Calculated properties

Compound, Case, Functional, Remark, Result
otherwise H-covered Si(001)-2×1 with rebonded SB steps, "reaction Ge2H6(g) → GeH3* + GeH3* (dissociative adsorption) at the two atoms of the upper terrace's last dimer (bare Si and bare Si), 4.73 nm² cell", rev-vdW-DF2//r2SCAN+rVV10, r2SCAN+rVV10 missed its lab check on barriers; other bonds change too; the product isn't quite the equation's, "reverse barrier height E_b,rev 1.31 eV"
α-quartz SiO2(10-10) with 7.6 vicinal silanols per nm², "reaction O-H* + SiMe3(NMe2) → O-SiMe3* + HNMe2 (first ligand exchange), cell cross-section 1.31 nm² parallel to the surface", r2SCAN+rVV10, this method missed its lab check on barriers; a barrierless path may exist; a higher saddle may lie on the way; a lower path may exist; other bonds change too; the saddle covers only a later part of the step, "reverse activation barrier measured from the adsorbed final state 1.71 eV; E_a,overall incl. desorption (largest energy increase from any state to a later one) 1.03 eV"